Task: estimate the r²SCAN+U shifted to the HSE06 gap result for trigonal CrMgAgCl₆ (P-31c, no. 163).
Answer: RI at 589 nm (polarization ⊥ c) 1.99 and refractive index along the c axis at 589 nm 1.98

Measurements on Si (Fd-3m) find a refractive index of 3.4 (rounded) and a refractive index of 3.42 (mid-infrared).
Task: estimate the r²SCAN shifted to the HSE06 gap result for Si (Cmcm).
Answer: refractive index along the a axis at 589 nm 3.50, nb(589 nm) 3.55 and refractive index along the c axis at 589 nm 3.54

Task: estimate the r²SCAN shifted to the HSE06 gap result for Cs2YbF5 (C2/m).
Answer: RI at 589 nm (58° from the c axis) 1.42, nb(589 nm) 1.43 and index of refraction at 28° to the a-axis for a wavelength of 589 nm 1.43

Q: What does r²SCAN+rVV10 shifted to the HSE06 gap give for RbLaSnS4 (P21/m)?
A: The RI at 589 nm (28° from the c axis) is 2.25, the nb(589 nm) is 2.31 and the index of refraction at 11° to the a-axis for a wavelength of 589 nm is 2.37.

Task: estimate the r²SCAN+rVV10 shifted to the HSE06 gap result for monoclinic Sc₂YLi₃Te₆ (C2/m, no. 12).
Answer: refractive index at 589 nm normal to the ab plane 3.14, nb(589 nm) 3.80 and refractive index along the a axis at 589 nm 3.81

Q: What does r²SCAN+rVV10 shifted to the HSE06 gap give for triclinic C₉H₆O₇Sr (P-1, no. 2)?
A: The real part of the refractive index at 589 nm with the electric field 10° off the b axis is 1.58, the index of refraction at 31° to the a-axis for a wavelength of 589 nm is 1.85 and the RI at 589 nm (28° from the c axis) is 1.93.

Q: What does r²SCAN shifted to the HSE06 gap give for orthorhombic CuGd₂RbS₄ (Cmcm, no. 63)?
A: The refractive index along the a axis at 589 nm is 2.56, the nb(589 nm) is 2.48 and the refractive index along the c axis at 589 nm is 2.66.

Task: estimate the r²SCAN+rVV10 shifted to the HSE06 gap result for monoclinic CdUO₈Te₂ (C2/m, no. 12).
Answer: index of refraction at 53° to the a-axis for a wavelength of 589 nm 1.95, nb(589 nm) 2.04 and RI at 589 nm (32° from the c axis) 2.15

Task: estimate the r²SCAN+U shifted to the HSE06 gap result for orthorhombic CeLaF₆ (Amm2, no. 38).
Answer: refractive index along the a axis at 589 nm 1.60, nb(589 nm) 1.60 and refractive index along the c axis at 589 nm 1.59

Task: estimate the r²SCAN+rVV10 shifted to the HSE06 gap result for CsRbAgP (Ama2).
Answer: refractive index along the a axis at 589 nm 3.31, nb(589 nm) 3.38 and refractive index along the c axis at 589 nm 2.61

Q: What does r²SCAN+U shifted to the HSE06 gap give for monoclinic CrOF (P2₁/c, no. 14)?
A: The nb(589 nm) is 1.98, the index of refraction at 28° to the a-axis for a wavelength of 589 nm is 1.99 and the RI at 589 nm (27° from the c axis) is 2.02.

Task: estimate the r²SCAN+rVV10 shifted to the HSE06 gap result for RbSbH2Cl8 (P-1).
Answer: real part of the refractive index at 589 nm with the electric field 26° off the b axis 1.73, index of refraction at 31° to the a-axis for a wavelength of 589 nm 1.73 and RI at 589 nm (33° from the c axis) 1.78